PET-OMat-S (machine-learned potential) predicts that hexagonal manganese monotelluride (-3% biaxial strain in (0001), no Poisson relaxation) (remark: doubtful: it relaxed to a cell whose proportions differ from the given one's by over 8%) has an elastic strain energy of 12.60 meV per atom and an average in-plane stress (σxx + σyy)/2 (tensile > 0) of -2.931 GPa.
SevenNet-0 (machine-learned potential) gives MnCuSb (I-4m2) (uniaxial strain ∥ [110]: +2%) an elastic strain energy of 1.114 meV per atom and a uniaxial tensile stress (negative in compression) of 0.979 GPa.
MEAM (force field) gives B19′ TiNi (-3% (010) biaxial strain) (remark: doubtful: it relaxed to a cell whose proportions differ from the given one's by over 8%) an elastic strain energy of 12.62 meV per atom and an average in-plane stress (σxx + σyy)/2 (tensile > 0) of -5.009 GPa.
MACE-MPA-0 (machine-learned potential) gives TaWC (C2/m) (-3.6% biaxial strain in the (001) plane, other dimensions held) an elastic strain energy of 96.69 meV per atom and an average in-plane stress (σxx + σyy)/2 (tensile > 0) of -36.92 GPa.
PET-OMat-S (machine-learned potential) predicts that Cd2Zn3S4Se (R3m) (-1.2% biaxial strain in the (0001) plane) has an elastic strain energy of 2.209 meV per atom and an average in-plane stress (σxx + σyy)/2 (tensile > 0) of -1.299 GPa.
PET-OMAD-S+D3(BJ) (machine-learned potential) gives W4S7Te (P3m1) (+3% uniaxial strain along [11-20], other dimensions held) an elastic strain energy of 11.06 meV per atom and a uniaxial tensile stress (negative in compression) of 6.791 GPa.
DFT-PBE gives GeSi2O6 (C2) (-0.75% (100) biaxial strain) an elastic strain energy of 0.539 meV per atom and an average in-plane stress (σxx + σyy)/2 (tensile > 0) of -0.656 GPa.
bond-order (force field) predicts that Cd6Se5Te (Cm) (+0.8% biaxial strain in the (100) plane) has an elastic strain energy of 0.835 meV per atom and an average in-plane stress (σxx + σyy)/2 (tensile > 0) of 0.578 GPa.
PET-MAD-S 1.6 (machine-learned potential) gives ordered Na0.4Li0.6F (I4/mmm) (-1.5% (001) biaxial strain) an elastic strain energy of 1.966 meV per atom and an average in-plane stress (σxx + σyy)/2 (tensile > 0) of -2.182 GPa.
SevenNet-l3i5 (machine-learned potential) gives Zn3Mg4O7 (Cm) (uniaxial strain ∥ [001]: +3%) an elastic strain energy of 6.769 meV per atom and a uniaxial tensile stress (negative in compression) of 7.475 GPa.
MACE-MPA-0 (machine-learned potential) predicts that PX-phase lead(II) titanate (+2% [110] uniaxial strain, lateral dimensions fixed) has an elastic strain energy of 1.504 meV per atom and a uniaxial tensile stress (negative in compression) of 1.470 GPa.
MACE-MPA-0 (machine-learned potential) gives a two-dimensional (2D) nanosheet of molybdenum(IV) telluride (both in-plane lattice constants changed by +3%) an elastic strain energy of 17.09 meV per atom and a mean in-plane stress (σxx + σyy)/2 (negative in compression) of 2.297 N/m.
WC predicts that MoNbS4 (P-6m2) (+3% (0001) biaxial strain) (remark: doubtful: it includes the strain energy of another functional's geometry) has an elastic strain energy of 24.83 meV per atom.
DFT-PBE gives V3In3N8 (P-6) (-2.4% (0001) biaxial strain) an elastic strain energy of 10.21 meV per atom and an average in-plane stress (σxx + σyy)/2 (tensile > 0) of -4.256 GPa.
PET-OMat-S (machine-learned potential) gives rutile HfO2 (P42/mnm) (-3% biaxial strain in the (001) plane) an elastic strain energy of 26.95 meV per atom and an average in-plane stress (σxx + σyy)/2 (tensile > 0) of -11.71 GPa.
PET-MAD-S 1.6 (machine-learned potential) predicts that Sr2PtPd3As4 (Cm) (+1.2% biaxial strain in the (001) plane) has an elastic strain energy of 2.208 meV per atom and an average in-plane stress (σxx + σyy)/2 (tensile > 0) of 1.495 GPa.
SevenNet-0 (machine-learned potential) predicts that Sn8S2Se3Te3 (Pmm2) (+2% biaxial strain in the (010) plane, other dimensions held) has an elastic strain energy of 5.080 meV per atom and an average in-plane stress (σxx + σyy)/2 (tensile > 0) of 1.289 GPa.
DFT-r2SCAN predicts that Y2OTe2 (P-6m2) (uniaxial strain ∥ [0001]: -1%) has an elastic strain energy of 1.580 meV per atom and a uniaxial tensile stress (negative in compression) of -1.780 GPa.
MACE-MPA-0 (machine-learned potential) gives ordered Al0.5InGa0.5O3 (R3) (-4.5% biaxial strain in (0001), no Poisson relaxation) an elastic strain energy of 74.40 meV per atom and an average in-plane stress (σxx + σyy)/2 (tensile > 0) of -26.24 GPa.
DFT-PBE predicts that L10 NiCu (uniaxial strain ∥ [100]: +1%) has an elastic strain energy of 0.636 meV per atom and a uniaxial tensile stress (negative in compression) of 1.441 GPa.
PET-OMat-S (machine-learned potential) predicts that Fe5Co6Pt (Pmmm) (+1.8% shear strain between [100] and [001]) has an elastic strain energy of 1.491 meV per atom and a shear stress of 2.251 GPa.
DFT-PBE predicts that a sheet of ZrSnSe4 (+6% biaxial strain in its plane) has an elastic strain energy of 55.45 meV per atom and a mean in-plane stress (σxx + σyy)/2 (negative in compression) of 2.891 N/m.
DFT-PBE predicts that ordered AlP0.5Sb0.5 (R3m) (+1.6% (0001) biaxial strain) has an elastic strain energy of 5.293 meV per atom and an average in-plane stress (σxx + σyy)/2 (tensile > 0) of 2.032 GPa.
DFT-r2SCAN gives ordered PtGe0.5Si0.5 (Pmma) (+1% (001) biaxial strain) (remark: doubtful) an elastic strain energy of 2.505 meV per atom.
SevenNet-0 (machine-learned potential) predicts that VTiBa2O6 (P4/mmm) (uniaxial strain ∥ [001]: +2%) has an elastic strain energy of 1.366 meV per atom and a uniaxial tensile stress (negative in compression) of 0.836 GPa.
SevenNet-0 (machine-learned potential) gives NiCo3Si4 (R3) (uniaxial strain ∥ [1-100]: +3%) an elastic strain energy of 5.942 meV per atom and a uniaxial tensile stress (negative in compression) of 5.675 GPa.
DFT-PBEsol gives ordered Ga0.5Al0.5N (P3m1) (uniaxial strain ∥ [11-20]: +2%) an elastic strain energy of 3.941 meV per atom and a uniaxial tensile stress (negative in compression) of 5.830 GPa.
CHGNet 0.3.0 (machine-learned potential) gives Cu2SrAs2 (P-3m1) (+2.4% biaxial strain in (0001), no Poisson relaxation) an elastic strain energy of 8.478 meV per atom and an average in-plane stress (σxx + σyy)/2 (tensile > 0) of 2.590 GPa.
PBE+D3(BJ) predicts that copper tungsten sulfide (P-42m) (+3% biaxial strain in (001), no Poisson relaxation) has an elastic strain energy of 14.53 meV per atom and an average in-plane stress (σxx + σyy)/2 (tensile > 0) of 3.451 GPa.
PET-OMat-S (machine-learned potential) predicts that ordered Mg0.375Zn0.625O (Pm) (sheared by +1.5% between the [001] and [010] axes) has an elastic strain energy of 0.405 meV per atom and a shear stress of 0.689 GPa.
PET-MAD-S 1.6 (machine-learned potential) gives BiCl3 (Pm-3m) (-2% biaxial strain in the (001) plane) an elastic strain energy of 9.917 meV per atom and an average in-plane stress (σxx + σyy)/2 (tensile > 0) of -2.141 GPa.
DFT-r2SCAN gives Cd3Se2Te (Cmc21) (uniaxial strain ∥ [100]: -2.4%) an elastic strain energy of 2.359 meV per atom and a uniaxial tensile stress (negative in compression) of -1.028 GPa.